PET-OMat-S (machine-learned potential) gives Co2CuAl in P4/mmm a wavenumber of the lowest-lying optical phonon at the Brillouin zone centre (negative if imaginary) of 145.7 cm⁻¹. MACE-MPA-0 (machine-learned potential) predicts that V5RhAl2 in P-4m2 has a bulk modulus K of 143 GPa. AM05 gives indium(I) bromide in Cmcm (-4.5% biaxial strain parallel to (010), zero out-of-plane strain) a wavenumber of the lowest-lying optical phonon at the Brillouin zone centre (negative if imaginary) of 26.32 cm⁻¹. DFT (PBEsol) gives In2PbZrO6 in R3 a calculated minimum direct band gap of 2.724 eV.